First-principles data

* MoBiF6(10-10) surface (space group R-3, #148), 4.9-Å-thick slab: HSE06 maximum site-projected spin moment 1.970 μ_B